Crystal  Symmetry  Functional  Remark  Net magnetic moment [μB/atom]
hexagonal sodium lithium arsenide NaLi2As  P63mc, #186  r2SCAN+rVV10  -  0.00
BaSm2PdO5  P4/mbm  DFT-PBE  4f moments left out  0.00
Li5Sr4Mn2N8  C2  DFT (r2SCAN)  the magnetic order is undecided  0.00
monoclinic vanadium fluoride V5F12  C2, #5  r2SCAN+U  -  0.41
orthorhombic lithium orthogermanate  Cmcm, #63  DFT (r2SCAN)  -  0.00
monoclinic aluminum arsenate  P21/c, #14  DFT-PBE  -  0.00
Ruddlesden-Popper Ba2PbO4  I4/mmm  DFT-PBE  -  0.00
tetragonal manganese(III) fluoride  I41/a, #88  r2SCAN+U  -  1.00